{"formula": "Ag4STe", "sg": "C2/c", "xc": "r2SCAN", "density of states at the Fermi level with spin-orbit coupling [per eV per atom]": 0.008}